We ran r²SCAN on Ti substituting for W at the coincidence interface of tetragonal WSi2(110) with Ta-terminated WC-type TaN(0001) (one solute atom per 0.71 nm², matched at 4:9 surface cells, rotated by 0.2°, TaN strained by 3.1% and 2.3%) (remark: this method missed its lab check; an idealized interface, with no sites tried inside the TaN; the host has moments that may be an artifact; the conductor would break within itself first) and found that its Rice-Wang ΔW_sep per solute, solute retained on the cleaved WSi2 surface (< 0 embrittling) is -0.47 eV and its change in work of separation per unit area, solute on the WSi2 fracture surface is -0.11 J/m². When Ti at the Σ9 (114)[1-10] symmetric tilt grain boundary in fcc Ir (one solute atom per 1.25 nm²) is calculated with r²SCAN (remark: only its sign was checked against measurements; the parted cell's thin grains changed as it relaxed), the ΔW_sep per solute atom (Rice-Wang), as-cleaved solute site, negative for embrittlement is 0.49 eV and the work of separation with solute minus that without, per area (solute not moved to another surface site after cleavage) is 0.06 J/m². When Ta substituting for Al at the Σ3 (112)[1-10] symmetric tilt grain boundary in CsCl-type RhAl (one solute atom per 0.87 nm²) is calculated with RPBE (remark: not checked against measurements), the solute-induced change in the work of separation per solute atom in the Rice-Wang model, lowest-energy site on either fracture surface (negative = embrittling) is -0.21 eV. We ran r²SCAN on O at the bcc W Σ13 (510)[001] symmetric tilt boundary (one solute atom per 0.77 nm²) (remark: only its sign was checked against measurements; the fracture surfaces are metastable) and found that its solute-induced change in the work of separation per solute atom in the Rice-Wang model, lowest-energy site on either fracture surface (negative = embrittling) is -2.13 eV and its areal change in separation energy caused by the solute, for the most favorable site on either fracture surface is -0.44 J/m². When chromium impurity at the CSL Σ5 (210)[001] symmetric tilt boundary in fcc rhodium (one solute atom per 0.81 nm²) is calculated with r²SCAN (remark: only its sign was checked against measurements; the host has moments that may be an artifact), the ΔW_sep per solute atom (Rice-Wang), as-cleaved solute site, negative for embrittlement is 0.15 eV and the work of separation with solute minus that without, per area (solute not moved to another surface site after cleavage) is 0.03 J/m². We ran r²SCAN on Pd substituting for Al at the (112)[1-10] symmetric tilt grain boundary in θ-CuAl2 (one solute atom per 0.83 nm²) (remark: not checked against measurements; the fracture surfaces are metastable) and found that its ΔW_sep per solute atom (Rice-Wang), as-cleaved solute site, negative for embrittlement is 0.10 eV, its work of separation with solute minus that without, per area (solute not moved to another surface site after cleavage) is 0.02 J/m² and its FS segregation energy of the solute from a substitutional site in bulk CuAl2, solute remaining at the site exposed by cleavage (negative = bound) is -0.67 eV. We ran r²SCAN on N solute in the Σ19 (331)/[1-10] symmetrical tilt grain boundary of fcc Cu (one solute atom per 1.11 nm²) (remark: only its sign was checked against measurements) and found that its ΔW_sep per solute atom (Rice-Wang), as-cleaved solute site, negative for embrittlement is -0.34 eV and its work of separation with solute minus that without, per area (solute not moved to another surface site after cleavage) is -0.05 J/m². When hcp-Ru STGB (20-21)[1-210] with Cl solute (one solute atom per 0.72 nm²) is calculated with r²SCAN (remark: only its sign was checked against measurements; the host has moments that may be an artifact), the ΔW_sep per solute atom (Rice-Wang), as-cleaved solute site, negative for embrittlement is -4.08 eV and the work of separation with solute minus that without, per area (solute not moved to another surface site after cleavage) is -0.91 J/m². When bismuth solute at the Σ3[1-10](111) symmetrical tilt grain boundary in body-centered cubic molybdenum (one solute atom per 0.69 nm²) is calculated with GGA-PBEsol (remark: only its sign in r2SCAN was checked against measurements), the ΔW_sep per solute atom (Rice-Wang), as-cleaved solute site, negative for embrittlement is -2.66 eV. We ran RPBE on F at the coincidence interface of Cu(111) with Ta-terminated trigonal Ta2N(0001) (one solute atom per 0.72 nm², matched at 13:9 surface cells, rotated by 13.9°, Ta2N strained by -1.2% and -1.2%) (remark: the same calculation in r2SCAN missed its lab check; an idealized interface, with no sites tried inside the Ta2N; the conductor would break within itself first) and found that its Rice-Wang ΔW_sep per solute, solute retained on the cleaved Cu surface (< 0 embrittling) is -1.21 eV. We ran r²SCAN on W-site Co at the commensurate tetragonal WSi2(110)/TiN(111) heterointerface, Ti-terminated on the TiN side (one solute atom per 0.71 nm², matched at 4:9 surface cells, rotated by 0.2°, TiN strained by 1.2% and 0.4%) (remark: this method missed its lab check; an idealized interface, with no sites tried inside the TiN; the conductor would break within itself first) and found that its Rice-Wang ΔW_sep per solute, solute retained on the cleaved TiN surface (< 0 embrittling) is 2.21 eV and its change in work of separation per unit area, solute on the TiN fracture surface is 0.50 J/m². When Ti at the Cu(111)/Ta-terminated rock-salt TaN(111) coincidence interface (one solute atom per 0.72 nm², matched at 13:9 surface cells, rotated by 13.9°, TaN strained by -2.3% and -2.3%) is calculated with GGA-PBEsol (remark: the same calculation in r2SCAN missed its lab check; an idealized interface, with no sites tried inside the TaN; the partner has distorted; the conductor would break within itself first), the Rice-Wang ΔW_sep per solute, solute retained on the cleaved Cu surface (< 0 embrittling) is 0.19 eV. We ran RPBE on Sn substituting for Ti at the (131) twin boundary in C54 TiSi2 (one solute atom per 0.73 nm², with a the shortest axis and c the longest) (remark: not checked against measurements; may depend strongly on the coverage) and found that its solute-induced change in the work of separation per solute atom in the Rice-Wang model, lowest-energy site on either fracture surface (negative = embrittling) is -2.91 eV. When Si at the Ir(111)/TaN(0001) coincidence interface with N-terminated WC-type TaN (one solute atom per 1.02 nm², matched at 16:13 surface cells, rotated by 13.9°, TaN strained by 2.7% and 2.7%) is calculated with r²SCAN (remark: this method missed its lab check; an idealized interface, with no sites tried inside the TaN; the fracture surfaces are metastable), the Rice-Wang ΔW_sep per solute, solute retained on the cleaved TaN surface (< 0 embrittling) is 0.46 eV and the change in work of separation per unit area, solute on the TaN fracture surface is 0.07 J/m². When hydrogen solute at the Σ11[1-10](113) symmetrical tilt grain boundary in face-centered cubic gold (one solute atom per 0.71 nm²) is calculated with r²SCAN (remark: only its sign was checked against measurements), the solute-induced change in the work of separation per solute atom in the Rice-Wang model, lowest-energy site on either fracture surface (negative = embrittling) is -0.70 eV and the areal change in separation energy caused by the solute, for the most favorable site on either fracture surface is -0.16 J/m². When Co at a Ni site of the [001] Σ5 (210) symmetric tilt grain boundary in C1 (CaF2-type) NiSi2 (one solute atom per 1.30 nm²) is calculated with GGA-PBEsol (remark: not checked against measurements; the cut leaves faces that lie above the crystal's plain ones), the solute-induced change in the work of separation per solute atom in the Rice-Wang model, lowest-energy site on either fracture surface (negative = embrittling) is 0.39 eV.